Simulation summary

Crystal & System & Method & Surface-normal KE of AlF at 223.54 fs [eV] \\
\hline
initially clean Al(111) with 3.6 F atoms added per nm² & recoil ejection of AlF from the surface, kick along the outward normal to the group AlF as a whole, which has 3 Al-Al and 2 Al-F bonds to the surface and whose Al lies 1.57 Å below the highest atom, 0.83 nm² cell at 0 K, one trajectory after a recoil of 5.645 eV & r2SCAN molecular dynamics & 0.19 \\